## BiRh3O6 in Cmmm
r2SCAN results
absorptive part of the interband relative permittivity at 0.5 eV: 8.1
absorptive part of the interband relative permittivity at 0.75 eV: 15
absorptive part of the interband relative permittivity at 1 eV: 17
absorptive part of the interband relative permittivity at 1.25 eV: 14
absorptive part of the interband relative permittivity at 1.5 eV: 8.9
absorptive part of the interband relative permittivity at 2 eV: 6.2